[r²SCAN+rVV10] Cd0.625Cr0.375Se (P63mc), random alloy: mean nearest neighbour distances (Cd–Se) = 2.64 Å, mean nearest neighbour distances (Cr–Se) = 2.51 Å
[r2SCAN meta-GGA] tetragonal HfTiPd2Cu2In2 (P-4m2, tetragonal), (101) surface plane, top layer 2 Cu, then HfTi: work function = 4.42 eV
[r2SCAN meta-GGA] zircon-type ScVO4 (I41/amd): nearest neighbours (V–O) = 1.70 Å, nearest neighbours (Sc–O) = 2.13 Å
[r2SCAN meta-GGA] Hf0.733Ta0.267C (Fm-3m, cubic), disordered solid solution: mean nearest neighbour distances (Hf–C) = 2.30 Å, mean nearest neighbour distances (Ta–C) = 2.26 Å